Calculated properties

An O atom (bonded to 2 In, 1 Ga and 1 Zn; to 2 In and 1 Ga without the defect; 3.02 Å from the defect) at interstitial H (charge -1; as a hydroxyl; nearest metals Zn at 2.4 Å, Ga at 2.5 Å, In at 2.6 Å, In at 2.7 Å and Zn at 3.0 Å) in a-InGaZnO$_{4}$ (cooling rate 3 K/ps) was studied in DFT (r2SCAN) (remark: not checked against measurements; a learned potential made the glass; it may ionize in a larger cell; metals trap two of the electrons, and in HSE06 such forms are almost never as stable as charge +1; includes a lasting rearrangement of the glass; without the cell's charged background, about 0.2 eV higher per unit of positive charge; with the core hole its sign may differ), where its O 1s BE shift (initial state only) vs. mean O BE of the defect-free film equals 0.69 eV and its initial-state contribution to the O 1s binding energy shift, referenced to the same atom with no defect present equals 0.57 eV.